First-principles data

compound, space group, case, theory, result
Cd2HgZnSe3S, Pmm2, -, HSE06, V/N 26.6 Å3/atom
Zn2GeSiN4, "I-42m, no. 121", "ε_[001] = -1%, uniaxial", AM05, computed E_gap 1.89 eV
LaHf2Zn3In6, "C2/m, no. 12", -, rev-vdW-DF2, DOS near EF (about ±0.4 eV) 0.384 states/eV per atom
TiMoPd, "P4/nmm, no. 129", -, HSE06, computed E_gap 0.00 eV
Tl2AsBi, "I-42d, no. 122", -, optB88-vdW, DOS near EF (about ±0.2 eV) 0.192 states/eV per atom
NaICl2, "R-3m, no. 166", -, PBEsol, average electron effective mass 0.85 m0
La3NiAg2, P4/mmm, -, r²SCAN, formation enthalpy -0.23 eV/atom
Ge2Si2C, "R3m, no. 160", biaxially strained by +1.2% in the (0001) plane, HSE06, computed E_gap 0.00 eV